Computed values

formula	space group	case	theory	remark	result
diffusion of the pair of substitutional S and a vacancy on Co sites in bulk fluorite CoSi2	-	-	r2SCAN	not checked against measurements; a path might leave an antisite behind	barrier to migration 2.41 eV
O2 on PF3-precovered Ru(0001) (2.9 PF3/nm²)	-	1.02 nm² cell	rev-vdW-DF2	an adsorbed state may be short-lived	shortest O–Ru bond length between adsorbate and surface 1.95 Å; adsorbate O–O bond length 1.50 Å
amorphous In-Ga-Zn oxide (In:Ga:Zn = 3:1:1)	-	In atom (bonded to 5 O; 3.14 Å from the defect) at an O vacancy holding one H (charge +1; as H on metal; the missing O was bonded to 2 In, 1 Ga and 1 Zn; nearest metals Ga at 1.8 Å, Zn at 2.3 Å, In at 2.6 Å, In at 2.9 Å and In at 3.1 Å)	r2SCAN	not checked against measurements; a learned potential made the glass; without the cell's charged background, about 0.2 eV higher per unit of positive charge; with the core hole its sign may differ	In 1s binding energy shift in the initial-state approximation, relative to the In mean in the pristine film 0.39 eV; initial-state indium 1s core-electron binding energy minus that of the same atom without the defect -0.07 eV
α-cristobalite SiO2(101) with 4.9 single silanols per nm²	-	band of the Si-O stretch of OH bonded to Si (mixed with the torsion of OH bonded to Si; 2 modes per cell) at the reacting site after the step O-H* + Hf(NEtMe)4 → O-Hf(NEtMe)3* + HNEtMe, 1.6 nm² cell	rev-vdW-DF2	the product may have lower forms	average bond length for the stretching mode 1.618 Å
diamond (carbon)	-	C_i-Mg_C associate, charge -1, C1 but nearly Cs symmetry, local vibrational mode: the 2nd highest of 2 found about its light atoms, mostly of atoms other than the defect's C	r2SCAN	-	isotope shift of the harmonic wavenumber for ¹³C in place of ¹²C at a nearby C -30.2 cm⁻¹
a-InGaZnO4 at a surface coverage of 6.9 OH/nm²	-	reaction O-H* + Sn(OMe)4 → O-Sn(OMe)3* + MeOH (first ligand exchange), 1.16 nm² cell	HSE06-D3(BJ)//r²SCAN+rVV10	one patch of a glass that a learned potential made	calculated energy gap of the unreacted thin slab including surface states 3.00 eV; vacuum-aligned highest occupied eigenvalue of the initial slab -6.69 eV; position of the initial slab's lowest empty electronic state relative to E_vac -3.68 eV; calculated energy gap of the thin slab including surface states at the reaction's saddle point 2.94 eV; calculated energy gap of the reacted thin slab including surface states once any gaseous product has left 2.97 eV; ε_HOMO of the product slab relative to the vacuum level after removal of any volatile product -6.47 eV
H-decorated O vacancy near the interface of amorphous Al2O3 on amorphous InGaZn4O7	-	0.4 Å into the amorphous Al2O3 from interface 2	r2SCAN	one site in one model; the defect moves or rebonds away from this site; a lower state of another sort isn't counted; an unsure charge correction; a lower structure may be missing; the passivant doesn't stay bonded at the defect; includes a wider rearrangement of the stack; not checked against measurements	hydrogen binding energy with respect to interstitial H 4.5 Å into amorphous Al2O3 (positive = bound), Fermi level at the valence-band maximum of amorphous InGaZn4O7 -0.95 eV; energy to release H to an interstitial site 4.5 Å into amorphous Al2O3, Fermi level at mid-gap of amorphous InGaZn4O7 -0.95 eV; hydrogen binding energy with respect to interstitial H 4.5 Å into amorphous Al2O3 (positive = bound), Fermi level at the conduction-band minimum of amorphous InGaZn4O7 -0.95 eV
beta-Ga2O3	C2/m	Si on Ga's site next to Ti on Ga's site, charge +1, spin 1/2, on the Ga site with 4 O at a mean 1.84 Å and the Ga site with 6 O at a mean 2.00 Å, about Cs symmetry, nucleus: Ti with 6 O at 1.96 to 2.14 Å, part of the defect and with the most spin	r²SCAN on HSE06 geometries	transition-metal guests' couplings missed their lab check; the orbital term is left out, and may be large; in a test radical the isotropic part was over 25% off the all-electron value	dipolar hyperfine constant T for ⁴⁷Ti (A∥ = a_iso + 2T) 15.6 MHz
amorphous In-Ga-Zn oxide (In:Ga:Zn = 2:1:3)	-	metal with a share of the trapped electrons at an O vacancy holding one H (charge -1; with two electrons trapped on metals)	HSE06 ΔSCF on r²SCAN geometries	not checked against measurements; a learned potential made the glass; most sites may ionize in a larger cell; some sites include a lasting rearrangement of the glass; most sites are probably less stable than at charge +1	1-sigma scatter of the Ga 2p core-electron binding energy shift (ΔCEBE) across 6 sites where the atom concerned is gallium 0.30 eV
Ga-Zn-O in the amorphous phase (Ga:Zn at. ratio 1:1)	-	O atom (bonded to 2 Ga and 1 Zn at 1.83 to 1.97 Å), defect-free, quenched sample 6	r2SCAN	such values missed their lab check; a learned potential made the glass	¹⁷O NMR quadrupolar coupling parameter C_Q 4.96 MHz; asymmetry parameter η of the electric field gradient tensor 0.52
gas-phase ligand exchange between NbH3F2 and SiH4 to form NbH4F and SiH3F	-	-	PBE0-D3(BJ)//ωB97X-D3(BJ)	not checked against measurements	heat of reaction ΔH at 298 K 111.0 kJ mol⁻¹
elementary step *H2O2 → 2 *OH on Rh(111) in the presence of 3.0 preadsorbed CH2CHCH2 species per nm²	-	1.01 nm² cell	harmonic transition-state theory on RPBE//rev-vdW-DF2	-	log10 of the reverse rate coefficient in s⁻¹ per surface site at 300 °C, for unit coverages of the reacting species -5.7
ferroelectric orthorhombic hafnium oxide	-	Al_Hf defect, net spin 2 μB at charge +1 and 1 μB at charge 0	DD-r²SCAN	the same atoms are lower as another defect; the host itself traps this carrier about as well	(0/+) thermodynamic transition level above the valence band edge 0.93 eV; donor ionization energy (0/+) 5.95 eV
breakdown of CC(CF3)O already adsorbed on iridium (100) into CF3CO* and adsorbed C	-	-	rev-vdW-DF2	not checked against measurements	energy of reaction with all species adsorbed separately -0.89 eV
clean GaN(10-10) slab	-	band of the rock of CH3 bonded to Si (the highest in wavenumber of 3 such; 3 modes per cell) at the reacting site after the step SiMe3(NMe2) → SiMe3* + NMe2*, 1.0 nm² cell	r²SCAN+rVV10	the product may have lower forms	intensity-weighted average harmonic wavenumber 836 cm⁻¹; harmonic freq. (deuterated, H → D) 709 cm⁻¹
CH2CCH* → CH2CC* + H* on Al/Cu-terminated θ-CuAl2(101)	-	-	optB88-vdW//rev-vdW-DF2	not checked against measurements	energy of reaction with all species adsorbed separately 0.45 eV
the reaction Sc(Me-amd)3* → Sc(CH3NC(CH3)NCH2)(Me-amd)2* + H* on Al/Sc-terminated Al3Sc(111) precovered with 10.3 Sc per nm²	-	2.03 nm² cell, Me-amd: N,N'-dimethylacetamidinate	rev-vdW-DF2	the barrier may be too high, as the path starts above the reactants' lowest state; the surface itself rearranges	TS C···H distance (bond cleavage) 1.49 Å; magnitude of the TS imaginary frequency with the slab atoms held fixed 1005 cm⁻¹; ΔZPE‡ (forward) -0.14 eV
amorphous indium gallium zinc oxide with an atomic ratio of In:Ga:Zn = 1:1:2	-	O atom (neighbours Ga at 1.90 Å (which has 4 O), Zn at 2.20 Å (4 O), In at 2.24 Å (6 O), In at 2.25 Å (5 O)), defect-free, quenched sample 7, 1 eV broadening, energy scale calibrated to ZnO's measured peak	r²SCAN with a full core hole	such values missed their lab check; a learned potential made the glass	leading-edge position of the O K-edge XAS at σ_abs = 0.25 Mb 532.10 eV; O K-edge XAS intensity-weighted average energy (IWAE, 528–548 eV) 538.23 eV; O K-edge XANES peak energy (peak 1 of 2) 533.4 eV; energy of the 2nd of 2 maxima in the oxygen K-edge X-ray absorption spectrum 542.1 eV
oxidative addition Pt(CH3)2(CO)2(g) + CH4(g) → PtH(CH3)3(CO)2(g)	-	-	transition-state theory with Eckart tunneling on ωB97M-V//ωB97X-D3(BJ)	this method missed its lab check on rates; may be far slower at low pressure	log10 k at 100 °C (high-pressure limit, k in cm³ molecule⁻¹ s⁻¹) -45.7; log10 k at 200 °C (high-pressure limit, k in cm³ molecule⁻¹ s⁻¹) -38.8; log10 k at 300 °C (high-pressure limit, k in cm³ molecule⁻¹ s⁻¹) -34.2; log10 k at 400 °C (high-pressure limit, k in cm³ molecule⁻¹ s⁻¹) -31.0
GeH3-H Ge-H oxidation by H2O2 with HF, aqueous	-	3 further explicit waters, etchant at 1 mol/L, its parts already together, one-step oxidation	B3LYP-D4/C-PCM	this method missed its lab check; B3LYP-D4 and ωB97M-V disagree, so the saddle may be misplaced; ωB97M-V's barriers for Ge and SiGe are far above those from measured etch rates	rise in G at 25 °C evaluated between the same two points as the ωB97M-V barrier 110.7 kJ mol⁻¹
bare Ta(110)	-	Si atom (in ClSi; bonded to Cl, and to 4 Ta of the surface) of reacted SiCl4 (split into ClSi (on Ta) and 3 × Cl (on Ta)), coverage 0.81 per nm²	PBEsol ΔSCF on r²SCAN+rVV10 geometries	not checked against measurements; other products may be lower	XPS chemical shift of Si 2p3/2 vs. Si bonded to 4 Cl in SiCl4(g) (adsorbate-free surface work function added) -5.96 eV
hydroxylated w-ZnO(0001) with 5.6 bridging OH nm⁻²	-	reaction O-ZnCl* + H2O → O-Zn(OH)* + HCl (co-reactant's ligand exchange; following O-H* + ZnCl2 → O-ZnCl* + HCl; the grafted Zn is bonded to one O and one OH of the surface), 1.08 nm² cell	rev-vdW-DF2//r²SCAN+rVV10	not checked against measurements; other bonds change too; the polar slab has an unscreened field; the reference surface relaxed to a lower form; the surface rearranged as it relaxed	reaction energy from separated reactants to separated products 0.93 eV
amorphous In-Zn oxide (In:Zn = 1:2)	-	In atom (with a share of the trapped electrons; neighbours O at 2.18, 2.19, 2.20 and 2.46 Å; nearest metal Zn at 2.54 Å; 3.93 Å from the defect) at interstitial H (charge -1; as a hydroxyl; nearest metals Zn at 2.3 Å, Zn at 2.5 Å, In at 2.6 Å, In at 2.6 Å and In at 2.8 Å)	r²SCAN ΔSCF	not checked against measurements; a learned potential made the glass; it may ionize in a larger cell; metals trap two of the electrons, and in HSE06 such forms are almost never as stable as charge +1; includes a lasting rearrangement of the glass; without the cell's charged background, about 0.2 eV higher per unit of positive charge	In 3d core-level shift (CLS) from the mean In binding energy in the pristine film -0.72 eV
TiN(111), with a full layer of O in the places of the next N, and H on one O in three	-	C atom (in C11H24HfN3, which has no bond to the surface; bonded to H, 2 C and Hf; one of 5 alike) of reacted HfCp(NMe2)3 (turned into C11H24HfN3 (with H from the slab, with no bond to the surface)), coverage 0.62 per nm²	r²SCAN ΔSCF on r²SCAN+rVV10 geometries	its lab check passed, but had no case like this; an idealized termination; other products may be lower; the hole is probably overscreened in this small cell; a charge-transfer final state, so the main line may lie higher	C 1s binding energy (referenced to the Fermi level, calibrated to one measured line) 285.88 eV